Relaxed structures from a DFT study of these cases:
- interstitial N in TiSi2 (Cmcm)
- a neutral Si vacancy in TiSi2 (Cmcm); the lowest of the inequivalent Si sites
- N trapped at a vacancy of Si in TiSi2 (Cmcm); the lowest of the inequivalent Si sites
- a neutral Ti vacancy in TiSi2 (Cmcm)
- N trapped at a vacancy of Ti in TiSi2 (Cmcm)
- N migration by the interstitial mechanism in TiSi2 (Cmcm)

They can include metastable forms, forms that only their symmetry keeps from distorting, and reference structures, such as a clean host or a free molecule. Many lattices were held, and may come from another functional. Learned potentials proposed many of the starting structures, and made any amorphous part.

A supercell (1 N, 80 Si and 40 Ti atoms), relaxed in r2SCAN:
121
Lattice="-8.8213 6.7651 -7.1319 -8.8213 6.7651 7.1319 8.8213 6.7651 -7.1319" pbc="T T T"
Si -1.764 12.738 -11.579
Si -5.258 14.293 -9.863
Si -5.291 10.134 -9.813
Si -1.772 10.142 -9.792
Si 1.764 10.182 -9.762
Ti -3.531 12.126 -9.802
Ti -0.008 12.15 -9.78
Si -1.778 14.318 -9.795
Ti -7.057 14.882 -8.274
Si -5.273 16.95 -8.091
Ti -5.295 8.146 -8.031
Ti -1.779 8.157 -8.007
Ti 1.764 8.168 -7.998
Ti 5.307 8.157 -8.007
Si -7.057 10.132 -8.034
Si -3.541 10.142 -8.019
Si -0.012 10.154 -8.002
Si 3.54 10.154 -8.002
Si -1.781 12.74 -8.019
Si -5.318 12.777 -8.007
Ti -3.576 14.929 -8.007
Si -3.54 7.545 -6.24
Si -0.013 7.544 -6.24
Si 3.541 7.544 -6.24
Si 7.067 7.545 -6.24
Si -7.057 7.57 -6.24
Si -8.821 10.125 -6.24
Si -5.294 10.125 -6.24
Si -1.778 10.152 -6.24
Si 1.764 10.161 -6.24
Ti -7.058 12.072 -6.24
Ti -3.528 12.109 -6.24
Ti -0.011 12.146 -6.24
Si -1.8 14.316 -6.24
Si -8.662 14.358 -6.24
Si -5.453 14.358 -6.24
N -7.059 15.325 -6.24
Si -7.058 17.074 -6.239
Ti -8.82 18.874 -6.24
Si -0.011 5.943 -4.473
Si 3.539 5.943 -4.473
Ti -1.779 8.157 -4.473
Ti 1.764 8.168 -4.482
Ti 5.307 8.157 -4.473
Si -10.574 10.142 -4.461
Si -3.541 10.142 -4.461
Si -0.012 10.154 -4.478
Si 3.54 10.154 -4.478
Si -1.781 12.74 -4.462
Si -8.797 12.777 -4.473
Si -5.318 12.777 -4.473
Ti -10.539 14.929 -4.473
Ti -3.576 14.929 -4.473
Si -7.058 5.995 -4.441
Si -3.529 5.973 -4.447
Ti -8.82 8.145 -4.449
Ti -5.295 8.145 -4.449
Si -7.057 10.132 -4.447
Si -5.273 16.95 -4.389
Si -8.842 16.95 -4.388
Ti -7.057 14.883 -4.206
Si -3.522 3.377 -2.66
Si -0.003 3.369 -2.681
Ti -1.763 5.361 -2.67
Ti 1.764 5.351 -2.694
Si -0.035 7.528 -2.731
Si -7.057 7.565 -2.657
Si -3.516 7.553 -2.663
Si -12.343 10.142 -2.688
Si -8.824 10.134 -2.667
Si -5.291 10.134 -2.667
Si -1.772 10.142 -2.688
Si 1.764 10.182 -2.718
Ti -14.107 12.15 -2.7
Ti -10.584 12.126 -2.678
Ti -7.057 12.117 -2.654
Ti -3.531 12.126 -2.678
Ti -0.008 12.15 -2.7
Si -12.337 14.318 -2.685
Si -1.778 14.318 -2.685
Ti -5.285 5.385 -2.648
Si -8.857 14.293 -2.617
Si -5.258 14.293 -2.617
Si -0.02 10.185 -0.96
Ti 0.001 1.38 -0.899
Si -1.752 3.377 -0.887
Si -7.057 5.982 -0.879
Si -3.513 5.975 -0.887
Si 0.025 6.012 -0.875
Ti -8.835 8.158 -0.883
Ti -5.28 8.158 -0.883
Ti -1.717 8.163 -0.875
Si -10.598 10.143 -0.889
Si -7.057 10.144 -0.887
Si -3.516 10.143 -0.889
Si -12.351 12.738 -0.901
Si -8.833 12.708 -0.875
Si -5.282 12.708 -0.875
Si -1.764 12.738 -0.901
Si -15.879 12.76 -0.908
Si -3.516 3.388 0.892
Ti -1.766 5.344 0.892
Ti -5.283 5.381 0.892
Si -7.057 7.567 0.892
Si -3.494 7.55 0.892
Si -12.362 10.137 0.892
Si -8.829 10.14 0.892
Si -5.286 10.139 0.892
Si -1.751 10.136 0.892
Ti -14.116 12.109 0.892
Ti -10.594 12.126 0.892
Ti -7.057 12.127 0.892
Ti -3.521 12.126 0.892
Si -7.057 5.982 2.663
Si -3.513 5.975 2.67
Ti -8.835 8.158 2.666
Ti -5.28 8.158 2.666
Si -10.598 10.143 2.672
Si -7.058 10.144 2.67
Si -3.516 10.143 2.672
Si -7.057 7.565 4.44

A supercell (1 N, 80 Si and 40 Ti atoms), relaxed in r2SCAN:
121
Lattice="-8.8213 6.7651 -7.1319 -8.8213 6.7651 7.1319 8.8213 6.7651 -7.1319" pbc="T T T"
Si -1.846 12.753 -11.567
Ti 0.006 12.142 -9.866
Si -5.302 10.126 -9.796
Si -1.774 10.147 -9.804
Si 1.764 10.158 -9.828
Ti -3.553 12.124 -9.787
Si -5.301 14.32 -9.799
Si -1.772 14.326 -9.805
Ti -5.284 8.143 -8.02
Ti -1.747 8.176 -8.03
Ti 1.764 8.173 -8.024
Ti 5.275 8.176 -8.03
Si -3.52 10.148 -8.015
Si -7.058 10.154 -8.02
Si 0.011 10.168 -8.036
Si 3.517 10.168 -8.036
Si -5.299 12.745 -8.014
Si -1.753 12.732 -8.035
Ti -3.513 14.909 -8.027
Ti -7.058 14.96 -8.007
Si -5.237 16.894 -8.031
Si -3.475 7.539 -6.24
Si 0.011 7.55 -6.24
Si 3.516 7.55 -6.24
Si 7.003 7.539 -6.24
Si -7.058 7.954 -6.24
Si 1.764 10.149 -6.24
Si -8.837 10.151 -6.24
Si -5.278 10.151 -6.24
Si -1.746 10.152 -6.24
Ti -7.058 12.115 -6.24
Ti -3.52 12.136 -6.24
Ti 0.009 12.139 -6.24
Si -8.833 14.324 -6.24
Si -5.282 14.324 -6.24
Si -1.751 14.299 -6.24
Si -7.058 16.851 -6.24
N -7.058 18.658 -6.24
Ti -9.078 18.874 -6.24
Si -7.058 6.057 -4.603
Si 0.016 5.98 -4.452
Si 3.512 5.98 -4.452
Ti -8.832 8.143 -4.461
Ti -5.284 8.143 -4.461
Ti -1.747 8.176 -4.45
Ti 1.764 8.173 -4.456
Ti 5.275 8.176 -4.45
Si -10.595 10.148 -4.465
Si -3.52 10.148 -4.465
Si -7.058 10.154 -4.46
Si -8.816 12.745 -4.466
Si -5.299 12.745 -4.466
Ti -10.603 14.909 -4.453
Ti -3.513 14.909 -4.453
Ti -7.058 14.96 -4.473
Si -3.448 5.988 -4.435
Si 0.011 10.168 -4.445
Si 3.517 10.168 -4.445
Si -1.753 12.732 -4.445
Si -8.879 16.894 -4.449
Si -5.237 16.894 -4.449
Si -3.52 3.382 -2.672
Si 0.008 3.361 -2.665
Ti -5.3 5.377 -2.734
Ti -1.741 5.359 -2.655
Ti 1.764 5.365 -2.666
Si -7.058 7.555 -2.671
Si -3.522 7.561 -2.673
Si 0.007 7.555 -2.667
Si -12.341 10.147 -2.676
Si -8.813 10.126 -2.684
Si -5.302 10.126 -2.684
Si -1.774 10.147 -2.677
Si 1.764 10.158 -2.653
Ti -10.562 12.124 -2.693
Ti -7.058 12.13 -2.682
Ti -3.553 12.124 -2.693
Si -12.344 14.326 -2.675
Si -8.815 14.32 -2.682
Si -5.3 14.32 -2.682
Si -1.772 14.326 -2.675
Ti -14.122 12.143 -2.614
Ti 0.007 12.142 -2.614
Ti -0.01 1.378 -0.888
Si -1.774 3.383 -0.883
Si -7.058 5.969 -0.914
Si -3.541 5.966 -0.903
Si 0.006 5.98 -0.882
Ti -8.814 8.147 -0.895
Ti -5.301 8.147 -0.895
Ti -1.781 8.143 -0.895
Si -10.561 10.138 -0.903
Si -7.058 10.142 -0.895
Si -3.555 10.138 -0.903
Si -0.057 10.129 -0.899
Si -8.806 12.745 -0.896
Si -5.309 12.745 -0.896
Si -12.269 12.753 -0.913
Si -1.846 12.753 -0.914
Si -15.879 12.823 -0.746
Si -3.548 3.387 0.892
Ti -5.303 5.374 0.892
Ti -1.774 5.371 0.892
Si -7.058 7.529 0.892
Si -3.543 7.533 0.892
Si -12.29 10.101 0.892
Si -8.806 10.121 0.892
Si -5.309 10.121 0.892
Si -1.825 10.1 0.892
Ti -13.859 12.11 0.892
Ti -10.543 12.111 0.892
Ti -7.058 12.123 0.892
Ti -3.572 12.111 0.892
Si -7.058 5.969 2.697
Si -3.541 5.966 2.687
Ti -8.814 8.147 2.678
Ti -5.301 8.147 2.678
Si -10.56 10.138 2.686
Si -7.058 10.142 2.678
Si -3.555 10.138 2.686
Si -7.058 7.555 4.454

A supercell (1 N, 80 Si and 40 Ti atoms), relaxed in r2SCAN:
121
Lattice="-8.8213 6.7651 -7.1319 -8.8213 6.7651 7.1319 8.8213 6.7651 -7.1319" pbc="T T T"
Si -1.786 12.755 -11.586
Si -5.299 10.143 -9.796
Si 1.753 10.127 -9.762
Si -1.779 10.154 -9.804
Ti -3.538 12.138 -9.804
Ti 0.006 12.13 -9.821
Si -5.298 14.325 -9.807
Si -1.771 14.329 -9.807
Ti -5.299 8.16 -8.041
Ti -1.747 8.188 -8.028
Ti 1.756 8.156 -8.004
Ti 5.288 8.164 -8.016
Si -7.061 10.15 -8.018
Si 3.529 10.146 -7.989
Si -3.531 10.158 -8.016
Si -0.007 10.161 -8.016
Si -1.766 12.746 -8.029
Si -5.297 12.753 -8.019
Ti -3.524 14.912 -8.034
Ti -7.051 14.96 -8.018
Si -5.273 16.926 -8.049
Si -7.282 16.805 -6.266
Ti -8.951 18.922 -6.285
Si -7.065 7.434 -6.205
Si 3.521 7.548 -6.238
Si -3.491 7.558 -6.243
Si 0 7.554 -6.238
Si 7.035 7.562 -6.244
Si -8.814 10.136 -6.234
Si -5.302 10.131 -6.244
Si -1.768 10.157 -6.237
Si 1.759 10.154 -6.229
Ti -7.054 12.136 -6.246
Ti -3.537 12.137 -6.243
Ti -0.011 12.146 -6.236
Si -8.832 14.302 -6.24
Si -5.304 14.34 -6.234
Si -1.769 14.329 -6.247
N -6.235 17.836 -5.323
Si -6.969 5.738 -4.504
Si -3.554 5.945 -4.456
Si 0.001 5.985 -4.453
Si 3.517 5.977 -4.453
Ti -5.303 8.136 -4.464
Ti -8.833 8.16 -4.463
Ti -1.762 8.169 -4.457
Ti 1.763 8.167 -4.457
Ti 5.283 8.161 -4.457
Si -10.581 10.139 -4.458
Si -7.059 10.136 -4.462
Si -3.542 10.145 -4.467
Si -0.005 10.156 -4.458
Si 3.527 10.157 -4.456
Si -8.813 12.735 -4.457
Si -5.302 12.746 -4.464
Si -1.782 12.757 -4.463
Ti -10.597 14.925 -4.463
Ti -3.546 14.966 -4.469
Ti -7.095 14.865 -4.415
Si -8.873 16.908 -4.441
Si -5.266 16.862 -4.248
Si -0.002 3.381 -2.669
Ti -1.756 5.382 -2.667
Ti 1.762 5.373 -2.666
Si -7.061 7.481 -2.718
Si -3.529 7.538 -2.679
Si 0.003 7.564 -2.67
Si -12.348 10.148 -2.68
Si -8.816 10.127 -2.682
Si -5.304 10.128 -2.687
Si -1.793 10.149 -2.698
Si 1.76 10.166 -2.685
Ti -14.101 12.149 -2.693
Ti -10.555 12.127 -2.707
Ti -7.064 12.126 -2.675
Ti -3.546 12.139 -2.685
Ti -0.025 12.149 -2.695
Si -8.831 14.313 -2.668
Si -5.304 14.304 -2.662
Si -1.776 14.342 -2.684
Si -12.341 14.377 -2.703
Si -3.482 3.412 -2.622
Ti -5.238 5.386 -2.53
Si -12.236 12.794 -0.984
Ti -0.001 1.393 -0.892
Si -1.748 3.385 -0.872
Si -7.07 5.984 -0.874
Si -3.502 5.996 -0.861
Si 0.003 5.978 -0.892
Ti -8.821 8.157 -0.897
Ti -5.307 8.163 -0.895
Ti -1.772 8.17 -0.9
Si -7.064 10.149 -0.9
Si -10.585 10.15 -0.898
Si -3.549 10.152 -0.901
Si -0.051 10.191 -0.939
Si -15.909 12.707 -0.918
Si -8.819 12.741 -0.891
Si -5.308 12.73 -0.889
Si -1.806 12.767 -0.908
Ti -13.938 12.294 0.662
Si -3.526 3.384 0.903
Ti -5.289 5.382 0.904
Ti -1.756 5.369 0.898
Si -7.066 7.57 0.891
Si -3.538 7.575 0.892
Si -8.82 10.146 0.885
Si -5.308 10.141 0.887
Si -1.806 10.147 0.885
Si -12.334 10.158 0.866
Ti -10.574 12.145 0.889
Ti -7.065 12.133 0.893
Ti -3.556 12.139 0.889
Si -7.064 5.989 2.67
Si -3.52 5.996 2.671
Ti -8.829 8.168 2.673
Ti -5.306 8.169 2.676
Si -10.58 10.17 2.674
Si -7.063 10.158 2.676
Si -3.547 10.162 2.674
Si -7.069 7.558 4.456

A supercell (1 N, 79 Si and 40 Ti atoms), relaxed in r2SCAN:
120
Lattice="-8.8213 6.7651 -7.1319 -8.8213 6.7651 7.1319 8.8213 6.7651 -7.1319" pbc="T T T"
Si -1.77 12.735 -11.588
Si -5.302 10.123 -9.79
Si -1.761 10.15 -9.816
Si 1.764 10.198 -9.832
Ti -3.541 12.121 -9.804
Ti -0.021 12.158 -9.78
Si -5.307 14.31 -9.802
Si -1.835 14.291 -9.779
Ti -5.307 8.144 -7.969
Ti -1.742 8.165 -8.036
Ti 1.764 8.17 -8.029
Ti 5.271 8.166 -8.036
Si -7.057 10.129 -7.997
Si -3.52 10.141 -8.027
Si 0.01 10.17 -8.038
Si 3.519 10.17 -8.038
Si -5.302 12.744 -8.013
Si -1.773 12.718 -8.016
Ti -7.057 14.935 -8.017
Ti -3.551 14.931 -8.009
Si -5.302 16.936 -8.007
Si -3.458 7.525 -6.266
Si 6.987 7.525 -6.266
Si -8.868 10.155 -6.251
Si -5.246 10.155 -6.251
Si -1.741 10.152 -6.25
Si -1.755 14.323 -6.253
Ti -8.843 18.923 -6.265
Si 0.014 7.545 -6.243
Si 3.515 7.545 -6.243
Si 1.764 10.152 -6.245
Ti -7.057 12.101 -6.223
Ti -3.518 12.149 -6.241
Ti 0.007 12.143 -6.237
Si -8.813 14.331 -6.233
Si -5.301 14.331 -6.233
Si -7.057 16.963 -6.213
Si -7.057 7.282 -6.004
Si -3.523 5.97 -4.457
Si 0.009 5.971 -4.457
Si 3.52 5.971 -4.457
Ti -9.062 8.187 -4.456
Ti -5.053 8.187 -4.457
Ti -1.743 8.172 -4.457
Ti 1.764 8.162 -4.457
Ti 5.271 8.172 -4.457
N -7.057 8.326 -4.456
Si -10.638 10.197 -4.457
Si -7.057 10.157 -4.457
Si -3.476 10.197 -4.457
Si 0.012 10.167 -4.457
Si 3.517 10.167 -4.457
Si -8.826 12.748 -4.457
Si -5.288 12.748 -4.457
Si -1.756 12.758 -4.457
Ti -10.588 14.929 -4.457
Ti -7.057 14.934 -4.457
Ti -3.526 14.929 -4.457
Si -8.804 16.974 -4.457
Si -5.31 16.974 -4.457
Si -7.057 7.282 -2.909
Si -3.532 3.385 -2.684
Si 0.009 3.359 -2.658
Ti -1.752 5.356 -2.672
Ti 1.764 5.355 -2.673
Si 0.014 7.545 -2.67
Si -12.373 10.152 -2.663
Si -8.868 10.155 -2.662
Si -5.246 10.155 -2.662
Si -1.741 10.152 -2.663
Si 1.764 10.153 -2.668
Ti -14.122 12.143 -2.676
Ti -10.596 12.149 -2.672
Ti -7.057 12.101 -2.69
Ti -3.518 12.149 -2.672
Ti 0.007 12.143 -2.676
Si -12.36 14.323 -2.66
Si -8.813 14.331 -2.681
Si -5.301 14.331 -2.681
Si -1.755 14.323 -2.66
Ti -5.272 5.393 -2.648
Si -3.459 7.525 -2.647
Si -1.773 3.376 -0.895
Si -7.057 5.98 -0.893
Si -3.52 5.952 -0.885
Si 0.009 5.979 -0.881
Ti -8.807 8.145 -0.944
Ti -5.307 8.145 -0.943
Ti -1.743 8.165 -0.877
Si -10.594 10.141 -0.886
Si -7.057 10.128 -0.917
Si -3.52 10.141 -0.886
Si 0.009 10.17 -0.875
Si -15.878 12.745 -0.889
Si -12.341 12.718 -0.897
Si -8.812 12.743 -0.9
Si -5.302 12.743 -0.9
Si -1.773 12.718 -0.897
Ti 0.014 1.379 -0.838
Si -3.552 3.387 0.881
Ti -5.3 5.378 0.895
Ti -1.775 5.383 0.891
Si -7.057 7.557 0.871
Si -3.538 7.557 0.878
Si -12.353 10.15 0.902
Si -8.812 10.123 0.876
Si -5.302 10.124 0.876
Si -1.761 10.15 0.902
Ti -10.573 12.121 0.891
Ti -7.057 12.12 0.892
Ti -3.541 12.121 0.891
Ti -14.093 12.158 0.867
Si -7.057 6.002 2.675
Si -3.537 5.993 2.675
Ti -8.814 8.153 2.675
Ti -5.301 8.152 2.675
Si -10.574 10.14 2.675
Si -7.057 10.144 2.675
Si -3.54 10.14 2.675
Si -7.057 7.557 4.48

A supercell (1 N, 79 Si and 40 Ti atoms), relaxed in r2SCAN:
120
Lattice="-8.8213 6.7651 -7.1319 -8.8213 6.7651 7.1319 8.8213 6.7651 -7.1319" pbc="T T T"
Si -1.698 12.735 -11.589
Si -5.293 10.144 -9.806
Si -1.756 10.158 -9.807
Si 1.747 10.174 -9.775
Ti -3.525 12.134 -9.815
Si -5.293 14.314 -9.812
Si -1.758 14.31 -9.806
Ti -0.023 12.141 -9.746
Si -5.293 16.888 -8.066
Ti -5.307 8.152 -8.02
Ti -1.755 8.165 -8.025
Ti 1.766 8.161 -8.017
Ti 5.296 8.153 -8.013
Si -7.057 10.145 -8.019
Si 3.529 10.122 -7.981
Si -3.53 10.151 -8.03
Si -0.006 10.159 -8.011
Si -5.294 12.74 -8.027
Si -1.778 12.731 -8.016
Ti -7.055 14.927 -8.03
Ti -3.525 14.919 -8.034
Si -3.524 7.565 -6.262
Si -7.074 16.939 -6.271
Ti -8.845 18.906 -6.301
Si -7.088 7.372 -6.162
Si 0.002 7.548 -6.241
Si 3.528 7.549 -6.235
Si 7.063 7.545 -6.241
Si -8.804 10.126 -6.231
Si -5.299 10.126 -6.241
Si -1.773 10.146 -6.236
Si 1.755 10.146 -6.228
Ti -7.048 12.137 -6.235
Ti -3.539 12.13 -6.236
Ti -0.014 12.135 -6.223
Si -8.807 14.329 -6.237
Si -5.293 14.319 -6.244
Si -1.772 14.317 -6.243
N -5.209 5.368 -4.458
Si -3.485 5.972 -4.458
Si -0.006 5.975 -4.457
Si 3.53 5.969 -4.457
Ti -5.29 8.136 -4.457
Ti -8.812 8.154 -4.457
Ti -1.759 8.167 -4.457
Ti 1.761 8.155 -4.457
Ti 5.303 8.156 -4.457
Si -10.572 10.141 -4.457
Si -7.046 10.124 -4.457
Si -3.535 10.132 -4.457
Si -0.01 10.142 -4.458
Si 3.527 10.146 -4.457
Si -8.805 12.748 -4.458
Si -5.296 12.74 -4.457
Si -1.781 12.746 -4.457
Ti -10.573 14.94 -4.458
Ti -7.047 14.972 -4.458
Ti -3.539 14.971 -4.458
Si -8.786 17 -4.457
Si -5.314 16.994 -4.457
Si -7.087 7.373 -2.753
Si -0.001 3.375 -2.67
Ti -1.764 5.365 -2.661
Ti 1.76 5.365 -2.676
Si 0.002 7.547 -2.673
Si -3.524 7.566 -2.653
Si -12.339 10.145 -2.69
Si -8.804 10.126 -2.684
Si -5.3 10.126 -2.674
Si -1.773 10.146 -2.679
Si 1.756 10.147 -2.687
Ti -14.114 12.134 -2.68
Ti -10.564 12.136 -2.692
Ti -7.048 12.137 -2.679
Ti -3.539 12.13 -2.679
Ti -0.014 12.135 -2.692
Si -8.807 14.329 -2.678
Si -5.293 14.319 -2.671
Si -1.772 14.317 -2.672
Si -12.343 14.352 -2.686
Si -3.508 3.366 -2.629
Ti -5.261 5.372 -2.513
Ti 0.008 1.392 -0.892
Si -1.75 3.386 -0.874
Si -7.091 6.008 -0.859
Si 0.013 5.979 -0.884
Ti -8.813 8.157 -0.892
Ti -5.307 8.152 -0.894
Ti -1.755 8.164 -0.891
Si -7.057 10.146 -0.895
Si -10.571 10.151 -0.909
Si -3.53 10.151 -0.885
Si -0.005 10.159 -0.904
Si -8.808 12.744 -0.899
Si -5.294 12.74 -0.888
Si -1.777 12.731 -0.899
Si -15.913 12.772 -0.925
Si -12.299 12.765 -0.939
Si -3.478 6.001 -0.845
Ti -14.082 12.138 0.73
Si -12.33 10.131 0.846
Si -3.517 3.38 0.908
Ti -5.293 5.368 0.896
Ti -1.743 5.371 0.909
Si -7.064 7.578 0.906
Si -3.521 7.587 0.903
Si -8.822 10.141 0.887
Si -5.293 10.145 0.891
Si -1.756 10.157 0.892
Ti -10.585 12.13 0.878
Ti -7.061 12.13 0.893
Ti -3.525 12.134 0.901
Si -7.063 5.991 2.674
Si -3.517 5.993 2.674
Ti -8.827 8.164 2.674
Ti -5.293 8.164 2.674
Si -10.591 10.161 2.674
Si -7.06 10.153 2.674
Si -3.523 10.155 2.674
Si -7.064 7.578 4.443

A supercell (1 N, 79 Si and 40 Ti atoms), relaxed in r2SCAN:
120
Lattice="-8.8213 6.7651 -7.1319 -8.8213 6.7651 7.1319 8.8213 6.7651 -7.1319" pbc="T T T"
Si -1.846 12.802 -11.589
N -0.071 12.808 -11.589
Si -5.29 10.136 -9.804
Si -1.751 10.145 -9.816
Si 1.757 10.182 -9.823
Ti -3.521 12.128 -9.794
Ti -0.007 12.136 -9.752
Si -5.296 14.313 -9.803
Si -1.819 14.414 -9.75
Ti -5.298 8.156 -8.025
Ti -1.763 8.151 -8.022
Ti 1.761 8.155 -8.021
Ti 5.274 8.167 -8.043
Si -7.054 10.145 -8.014
Si -3.527 10.148 -8.022
Si 0.002 10.139 -8.014
Si 3.522 10.16 -8.027
Si -5.299 12.742 -8.017
Si -1.783 12.763 -8.01
Ti -7.061 14.92 -8.026
Ti -3.548 14.932 -8.004
Si -5.3 16.924 -8.021
Si 7.003 7.649 -6.297
Ti -8.829 18.901 -6.294
Si -7.011 7.397 -6.154
Si -3.529 7.545 -6.244
Si 0.002 7.549 -6.239
Si 3.525 7.548 -6.244
Si -8.814 10.141 -6.238
Si -5.298 10.129 -6.237
Si -1.764 10.144 -6.238
Si 1.764 10.146 -6.239
Ti -7.057 12.138 -6.241
Ti -3.533 12.135 -6.237
Ti 0.001 12.134 -6.234
Si -8.82 14.311 -6.242
Si -5.304 14.32 -6.235
Si -1.761 14.331 -6.231
Si -7.064 16.947 -6.224
Si -3.595 5.973 -4.458
Si 0.001 5.973 -4.457
Si 3.54 5.975 -4.457
Ti -8.856 8.173 -4.457
Ti -5.293 8.162 -4.458
Ti -1.771 8.158 -4.458
Ti 1.767 8.156 -4.458
Ti 5.289 8.174 -4.458
Si -7.059 10.137 -4.458
Si -3.529 10.149 -4.458
Si 0.001 10.147 -4.458
Si -10.59 10.157 -4.458
Si 3.527 10.152 -4.458
Si -8.818 12.73 -4.457
Si -5.296 12.733 -4.457
Si -1.765 12.748 -4.457
Ti -10.59 14.897 -4.458
Ti -7.056 14.901 -4.458
Ti -3.534 14.931 -4.458
Si -8.803 16.831 -4.457
Si -5.323 16.975 -4.458
Si -7.011 7.397 -2.761
Si -3.538 3.39 -2.681
Si 0.002 3.373 -2.669
Ti -1.769 5.368 -2.686
Ti 1.77 5.362 -2.678
Si -3.529 7.545 -2.671
Si 0.002 7.549 -2.676
Si -8.814 10.141 -2.677
Si -5.298 10.129 -2.678
Si -1.764 10.144 -2.677
Si 1.764 10.146 -2.676
Si -12.355 10.151 -2.669
Ti -14.112 12.135 -2.683
Ti -10.584 12.133 -2.671
Ti -7.057 12.138 -2.674
Ti -3.533 12.135 -2.677
Ti 0.001 12.134 -2.681
Si -12.35 14.313 -2.668
Si -8.82 14.311 -2.673
Si -5.303 14.32 -2.68
Si -1.761 14.331 -2.684
Ti -5.278 5.373 -2.625
Ti 0.016 1.392 -0.875
Si -1.763 3.389 -0.898
Si -7.043 6.003 -0.884
Si -3.524 5.962 -0.889
Si 0.002 5.97 -0.895
Ti -8.806 8.158 -0.908
Ti -5.298 8.156 -0.891
Ti -1.763 8.151 -0.894
Si -7.054 10.145 -0.901
Si -3.527 10.148 -0.894
Si 0.001 10.139 -0.901
Si -10.585 10.154 -0.886
Si -12.345 12.727 -0.895
Si -8.819 12.735 -0.888
Si -5.299 12.742 -0.898
Si -15.864 12.768 -0.899
Si -1.783 12.763 -0.905
Ti -14.099 12.138 0.841
Si -3.534 3.386 0.886
Ti -5.291 5.369 0.899
Ti -1.763 5.368 0.888
Si -3.529 7.548 0.885
Si -7.057 7.562 0.898
Si -8.819 10.138 0.886
Si -5.29 10.136 0.889
Si -1.751 10.145 0.901
Si -12.359 10.155 0.898
Ti -10.59 12.133 0.903
Ti -7.051 12.127 0.895
Ti -3.521 12.128 0.879
Si -7.06 5.988 2.674
Si -3.525 5.976 2.674
Ti -8.819 8.163 2.674
Ti -5.291 8.157 2.674
Si -3.523 10.137 2.674
Si -10.586 10.151 2.674
Si -7.055 10.15 2.674
Si -7.057 7.562 4.45

A supercell (1 N, 80 Si and 39 Ti atoms), relaxed in r2SCAN:
120
Lattice="-8.8213 6.7651 -7.1319 -8.8213 6.7651 7.1319 8.8213 6.7651 -7.1319" pbc="T T T"
Si -1.727 12.752 -11.583
Si -5.293 10.143 -9.811
Si -1.761 10.141 -9.808
Ti -3.515 12.134 -9.812
Ti 0.035 12.133 -9.808
Si -5.293 14.313 -9.811
Si -1.758 14.33 -9.806
Si 1.714 10.108 -9.745
Si 3.529 10.228 -8.115
Si -5.293 16.886 -8.06
Ti 1.756 8.141 -8.002
Ti 5.302 8.14 -8.002
Ti -5.293 8.171 -8.012
Ti -1.78 8.16 -8.008
Si -0.019 10.14 -8.012
Si -7.054 10.158 -8.02
Si -3.531 10.158 -8.02
Si -5.293 12.737 -8.032
Si -1.746 12.753 -8.029
Ti -7.059 14.916 -8.035
Ti -3.527 14.916 -8.035
Ti 0.015 12.146 -6.259
Si -7.059 16.879 -6.272
Si -7.034 7.475 -6.178
Si -3.552 7.475 -6.178
Si -0.017 7.557 -6.237
Si 3.529 7.562 -6.234
Si 7.074 7.556 -6.237
Si 1.774 10.136 -6.243
Si -8.815 10.157 -6.235
Si -5.293 10.17 -6.237
Si -1.77 10.157 -6.235
Ti -7.06 12.162 -6.243
Ti -3.526 12.162 -6.243
Si -8.826 14.33 -6.242
Si -5.293 14.307 -6.241
Si -1.76 14.33 -6.242
Ti -8.762 18.898 -6.205
Si -0.037 5.987 -4.451
Si 3.529 5.972 -4.457
Ti -8.84 8.207 -4.45
Ti -1.746 8.207 -4.45
Ti 1.759 8.156 -4.457
Ti 5.298 8.156 -4.457
Ti -5.293 8.255 -4.475
Si 3.529 10.139 -4.473
Si -10.591 10.155 -4.47
Si 0.006 10.155 -4.47
Si -8.836 12.745 -4.46
Si -5.293 12.727 -4.45
Si -1.749 12.745 -4.46
Ti -10.595 14.925 -4.463
Si -8.822 16.917 -4.453
Si -7.068 10.183 -4.447
Si -3.518 10.183 -4.447
Ti -7.06 14.942 -4.44
Ti -3.525 14.942 -4.44
Si -5.293 16.797 -4.424
N -5.293 5.012 -4.259
Si -6.836 5.914 -4.328
Si -3.749 5.915 -4.328
Si -0.003 3.376 -2.676
Ti -1.799 5.368 -2.676
Ti 1.751 5.369 -2.68
Si -7.017 7.539 -2.676
Si -3.568 7.539 -2.676
Si -0.006 7.565 -2.674
Si -12.344 10.143 -2.689
Si 1.759 10.143 -2.689
Si -8.825 10.167 -2.676
Si -5.293 10.18 -2.664
Si -1.761 10.167 -2.676
Ti -14.114 12.127 -2.699
Ti -10.591 12.143 -2.678
Ti 0.006 12.143 -2.678
Ti -7.067 12.162 -2.663
Ti -3.519 12.162 -2.663
Si -12.354 14.341 -2.685
Si -8.835 14.327 -2.662
Si -5.293 14.301 -2.65
Si -1.75 14.327 -2.662
Si -3.478 3.343 -2.613
Si -6.933 5.903 -0.977
Si -3.653 5.903 -0.977
Ti 0.016 1.395 -0.876
Si -1.745 3.375 -0.88
Si -0.018 5.988 -0.897
Ti -8.828 8.178 -0.904
Ti -5.293 8.189 -0.875
Ti -1.757 8.178 -0.904
Si -10.588 10.16 -0.889
Si -7.065 10.167 -0.89
Si -3.52 10.167 -0.89
Si 0.002 10.16 -0.889
Si -8.848 12.737 -0.877
Si -5.293 12.729 -0.87
Si -1.737 12.737 -0.877
Si -15.888 12.764 -0.921
Si -12.34 12.764 -0.921
Ti -14.114 12.14 0.732
Si -3.538 3.371 0.889
Ti -5.293 5.361 0.89
Ti -1.779 5.381 0.873
Si -7.063 7.502 0.851
Si -3.523 7.502 0.851
Si -12.348 10.114 0.86
Si -8.833 10.148 0.895
Si -5.293 10.145 0.885
Si -1.752 10.148 0.895
Ti -10.644 12.133 0.927
Ti -7.073 12.141 0.904
Ti -3.512 12.141 0.904
Si -7.058 5.987 2.667
Si -3.527 5.987 2.667
Ti -8.812 8.16 2.669
Ti -5.293 8.157 2.656
Si -7.058 10.149 2.668
Si -3.528 10.149 2.668
Si -10.584 10.152 2.679
Si -7.053 7.576 4.447
